1. monoclinic Li2MgRuO4 [P2/m, #10], neutral Li self-interstitial, 32 atoms per supercell: OFR2 net spin moment of the cell 7.001 μB, largest spin moment on one atom 1.384 μB
2. NaMgIrH6 [F-43m], Mn substituting for Ir, 1 in 4: LDA net spin moment of the cell 2 μB, largest spin moment on one atom 1.845 μB
3. hexagonal LaBr3, substitutional S impurity at the Br site, 1 in every 18 substituted: PBEsol net spin moment of the cell 0.998 μB, largest spin moment on one atom 0.420 μB
4. monoclinic Ba2SrNBi [P2/m, #10], substitutional Sn impurity at the Bi site, 1 in every 6 substituted: PBEsol (remark: doubtful) net spin moment of the cell 0.256 μB, largest spin moment on one atom 0.113 μB
5. cubic antiperovskite Ca3GeO [Pm-3m], W substituting for Ca, 1 in 24: PBEsol (remark: doubtful: the moment doesn't fit the electron count, so bands are partly filled on this k-mesh) net spin moment of the cell 2.452 μB, largest spin moment on one atom 1.138 μB
6. rhombohedral OsTlO3 [R-3, #148], neutral Tl-on-Os antisite, 40 atoms per supercell: rMS-RPBEl net spin moment of the cell 1 μB, largest spin moment on one atom 1.154 μB
7. cubic CaSiO3 perovskite [Pm-3m, #221], substitutional Pd impurity at the Ca site, x_Pd = 25%: PBEsol net spin moment of the cell 2 μB, largest spin moment on one atom 1.099 μB
8. baddeleyite-type HfO2, substitutional Rh impurity at the Hf site, 1 in every 8 substituted: MS0 net spin moment of the cell 1 μB, largest spin moment on one atom 0.642 μB
9. Mg3ZnO4 [Imm2], neutral Zn vacancy, 32-atom cell: vdW-DF2 (remark: doubtful: the moment doesn't fit the electron count, so bands are partly filled on this k-mesh) net spin moment of the cell 1.853 μB, largest spin moment on one atom 0.232 μB
10. hexagonal CdS, substitutional Cu impurity at the Cd site, 1 in every 18 substituted: r²SCAN-L net spin moment of the cell 1 μB, largest spin moment on one atom 0.347 μB
11. beta-K2SO4-type Ba2SiO4, substitutional Sc impurity at the Ba site (20-fold site), 1 in every 8 substituted: PBEsol net spin moment of the cell 0.999 μB
12. β-Si3N4 [P63/m], Be substituting for Si, 1 in 18: r²SCAN+rVV10 (remark: doubtful: the moment doesn't fit the electron count, so bands are partly filled on this k-mesh) net spin moment of the cell 1.776 μB, largest spin moment on one atom 0.487 μB
13. cubic CsLiSeO4 [F-43m, #216], neutral Li-site vacancy, 56 atoms per supercell: PBEsol net spin moment of the cell 0.999 μB, largest spin moment on one atom 0.056 μB
14. O1-NiO2 [P-3m1, #164], substitutional Ir impurity at the Ni site, 1 in every 9 substituted: r²SCAN+D3(BJ) net spin moment of the cell 1 μB, largest spin moment on one atom 0.609 μB
15. trigonal Ba3Hf2MnO9 [P-3m1, #164], neutral O-site vacancy (next to 1 Hf and 1 Mn), 30 atoms per supercell: r²SCAN+rVV10 net spin moment of the cell 8 μB, largest spin moment on one atom 3.368 μB
16. tetragonal TaFe2Al [P4/mmm, #123], neutral Ta-on-Al antisite, 32 atoms per supercell: OFR2 (remark: doubtful: the moment doesn't fit the electron count, so bands are partly filled on this k-mesh) net spin moment of the cell 1.545 μB, largest spin moment on one atom 0.170 μB
17. Cd4HgZn3Se8 [P3m1], Sb substituting for Se (site 4 of 8), 1 in 24: MS1 (remark: doubtful: the moment doesn't fit the electron count, so bands are partly filled on this k-mesh) net spin moment of the cell 0.546 μB, largest spin moment on one atom 0.117 μB
18. Cu2ZnSnSe4 [I-42m], Cr substituting for Cu, 1 in 8: PBEsol (remark: doubtful: the moment doesn't fit the electron count, so bands are partly filled on this k-mesh) net spin moment of the cell 4.462 μB, largest spin moment on one atom 3.521 μB
19. LuTaO4 [P2/c], P substituting for O (4-fold site), 1 in 16: r2SCAN net spin moment of the cell 1 μB, largest spin moment on one atom 0.468 μB
20. trigonal In6Se5S [P3m1, #156], substitutional Cl impurity at the S site, 1 in every 4 substituted: MS1 (remark: doubtful: the moment doesn't fit the electron count, so bands are partly filled on this k-mesh) net spin moment of the cell 0.554 μB, largest spin moment on one atom 0.049 μB
21. rhombohedral TlCu2InCl6 [R-3, #148], substitutional Cd impurity at the In site, 1 in every 4 substituted: PBEsol net spin moment of the cell 1 μB, largest spin moment on one atom 0.104 μB
22. cubic La2Sn2O7 [Fd-3m, #227], substitutional Cu impurity at the Sn site, 1 in every 8 substituted: PBEsol net spin moment of the cell 1 μB, largest spin moment on one atom 0.394 μB
23. orthorhombic KSrBrI2 [Cmcm, #63], substitutional S impurity at the Br site, x_S = 16.7%: r²SCAN+rVV10 net spin moment of the cell 1 μB, largest spin moment on one atom 0.785 μB
24. tetragonal SiO2 [I-42d, #122], substitutional Pt impurity at the Si site, 1 in every 16 substituted: r2SCAN net spin moment of the cell 2 μB, largest spin moment on one atom 0.818 μB
25. monoclinic CaC2N2S2 [C2/c, #15], substitutional Y impurity at the Ca site, x_Y = 25%: PBEsol (remark: doubtful) net spin moment of the cell 0.333 μB, largest spin moment on one atom 0.048 μB
26. SiN2 [Pa-3], As substituting for Si, 1 in 8: vdW-DF-cx (remark: doubtful: the moment doesn't fit the electron count, so bands are partly filled on this k-mesh) net spin moment of the cell 0.756 μB, largest spin moment on one atom 0.153 μB
27. rhombohedral KBr3 [R-3m, #166], neutral Br-site vacancy (4-fold site), 32 atoms per supercell: LDA net spin moment of the cell 1 μB, largest spin moment on one atom 0.470 μB
28. delafossite ScCuO2 [R-3m, #166], substitutional Mo impurity at the Sc site, 1 in every 7 substituted: DD-PBE0 (remark: doubtful) net spin moment of the cell 3 μB, largest spin moment on one atom 2.456 μB
29. monoclinic In4Ga2AlP7 [Cm, #8], neutral Al-on-P antisite (site 3 of 7), 42 atoms per supercell: vdW-DF-cx (remark: doubtful: the moment doesn't fit the electron count, so bands are partly filled on this k-mesh) net spin moment of the cell 0.769 μB, largest spin moment on one atom 0.187 μB
30. rhombohedral ZnAl2SnO6 [R3, #146], neutral Al-site vacancy (site 1 of 2), 40 atoms per supercell: mBEEF net spin moment of the cell 3 μB, largest spin moment on one atom 0.492 μB
31. monoclinic Y2GeO5 [C2/c, #15], substitutional Zn impurity at the Ge site, 1 in every 4 substituted: r2SCAN net spin moment of the cell 2 μB, largest spin moment on one atom 0.505 μB
32. tetragonal Mg2Cd3Se5 [I-4m2, #119], substitutional Bi impurity at the Se site (site 1 of 3), 1 in every 25 substituted: PBEsol net spin moment of the cell 1 μB, largest spin moment on one atom 0.249 μB